DFT results

r²SCAN predicts that Nb3Ta3PtAl (R3) (+1.5% biaxial strain in the (0001) plane) has an a-axis lattice constant of 7.427 angstrom, a c-axis lattice parameter of 8.828 angstrom, a density of 12.33 g/cm³, an average distance from each atom to its closest neighbor of 2.659 angstrom, a smallest first-neighbour distance of platinum of 2.869 angstrom and a longest Pt–neighbour distance in the first coordination sphere of 2.928 angstrom.